DFT results

Ca₂Ba₂P₂O in I4/mmm (lattice fixed to that of Ba₂Sr₂P₂O) was studied in PBE0, where its calculated electronic band gap equals 2.05 eV.
La₂NCl in R3̄m (lattice fixed to that of La₂CCl) was studied in LAK, where its calculated electronic band gap equals 0.00 eV.